With PBEsol+SOC, we obtain for ScRu₂Ga (space group #225) a density of states within about 0.2 eV of the Fermi level of 1.176 states/eV per atom and a mean Fermi velocity of 3.260 10⁵ m/s. With r²SCAN, we obtain for CaZnBr2 (space group R-3m) (on the lattice of CaHgBr2) a theoretical band gap of 2.63 eV. Calculations on Zr₂SiAsTe₂ (space group #115) with HSE06+D3(BJ) yield a theoretical band gap of 0.00 eV. Calculations on GaAl₂Sb₃ (space group #156) (at 4 GPa) with r²SCAN yield a volume of 27.5 Å³ per atom. With r²SCAN, we obtain for Al₂In₂GaN₅ (space group #166) a density of 6.883 g/cm³, a mean distance to the nearest neighbour of 2.143 Å, a lattice constant a of 3.057 Å, a lattice constant c of 37.85 Å and a mean distance from the Al site to its 6 nearest neighbours of 2.091 Å. Calculations on MgRh₂ZnGa₂ (space group #164) with PBEsol yield a resistivity at 300 K of 20.4 μΩ cm. With r²SCAN+D3(BJ), we obtain for K2NiF4-type Rb2MgF4 (space group I4/mmm) an energy of formation of -3.41 eV per atom. Calculations on Ga₄BAs₄Sb (space group #160) with AM05 (remark: doubtful: it includes the strain energy of another functional's geometry) yield an energy of formation of -0.06 eV per atom. With PBEsol, we obtain for GaB₃Sb₂As₂ (space group #8) (+2% uniaxial strain along [010], other dimensions held) an energy relative to the unstrained cell of 2.980 meV/atom and a uniaxial stress, positive in tension of 2.322 GPa. Calculations on Sr2PtCu3 (space group R-3m) with MACE-MPA-0 (machine-learned potential) yield a volume of 19.4 Å³ per atom. With PBEsol+D3, we obtain for GaAl₂PAs₂ (space group #156) (+2.4% biaxial strain in the (0001) plane, other dimensions held) an energy relative to the unstrained cell of 14.50 meV/atom and a mean in-plane stress, positive in tension of 4.238 GPa. Calculations on Sc₂Se₃ (space group #71) with revPBE0 yield a theoretical band gap of 2.21 eV. In experiments on Sc2Se3 (Fddd), the band gap is 2.13 eV. Calculations on Ag₄RhNi (space group #97) with PBEsol+SOC yield a theoretical band gap of 0.00 eV. Calculations on Cd₄HgSSeTe₃ (space group #8) with HSE06 yield a theoretical band gap of 0.84 eV. Calculations on Ba₃PbTa₂O₉ (space group #164) with PBEsol yield a volume of 15.7 Å³ per atom. With HSE06, we obtain for Mg2CdHgS2Se2 (space group Pmm2) an energy of formation of -1.00 eV per atom. With HSE06, we obtain for ZnGa₂S₄ (space group #111) a lowest optical phonon at the zone centre (negative if imaginary) of 99.10 cm⁻¹. Calculations on Ba₄O₃ (space group #215) with r²SCAN yield a mean electron mass of 0.30 electron masses. Calculations on CsRbNa2Se2 (space group P4mm) with PBEsol yield a static permittivity of 9.1. Calculations on Sc2CSb (space group P63/mmc) (on the lattice of Ti2CSb) with HSE06 yield a density of states within about 0.2 eV of the Fermi level of 0.194 states/eV per atom. Calculations on Fe3Pb (space group P63/mmc) with MACE-MPA-0 (machine-learned potential) yield an energy of formation of 0.32 eV per atom. Calculations on SrAsH (space group #11) (+0.8% biaxial strain in the (010) plane) with rVV10+SOC yield an energy relative to the unstrained cell of 0.590 meV/atom and a mean in-plane stress, positive in tension of 0.514 GPa. Calculations on Mg4AuIn (space group I422) with HSE06 yield a lowest optical phonon at the zone centre (negative if imaginary) of 69.32 cm⁻¹. With PET-OMat-S+D3(BJ) (machine-learned potential), we obtain for Lu₃H₃I₂ClBr₃ (space group #8) a bulk modulus of 29 GPa. Calculations on IrRh5Co4 (space group Cmmm) with r²SCAN (remark: not the ground state; doubtful) yield an energy of formation of 0.04 eV per atom. Calculations on GaAlN₂ (space group #160) with PBEsol yield a theoretical smallest direct gap of 2.515 eV. Calculations on Hf3TiO8 (space group C2/m) with r²SCAN+D3(BJ) yield a lowest optical phonon at the zone centre (negative if imaginary) of 73.49 cm⁻¹, a mean electronic relative permittivity of 4.959 and a long-wavelength refractive index (mean over directions) of 2.227. Calculations on ScHf₃C₂S₂ (space group #156) with rev-vdW-DF2 yield an energy of formation of -1.56 eV per atom. Calculations on Rh2In3 (space group P-3m1) (-0.8% uniaxial strain along [0001]) with HISS yield a volume of 18.8 Å³ per atom. With r²SCAN, we obtain for LiInSSe (space group #24) (remark: without LO-TO splitting) a top optical phonon of 356 cm⁻¹. Calculations on Ti₂InN (space group #166) with r²SCAN yield a density of 6.501 g/cm³, a mean distance to the nearest neighbour of 2.317 Å, a lattice constant a of 3.067 Å, a lattice constant c of 21.12 Å and a shortest distance from In to another atom of 2.985 Å. Experimentally, Ti2InN (P63/mmc) has a density of 6.54 g/cm³ (theoretical density from lattice parameters). With revTPSS, we obtain for beta-MoNi₄ (-3% biaxial strain in the (001) plane) a density of states within about 0.2 eV of the Fermi level of 1.095 states/eV per atom.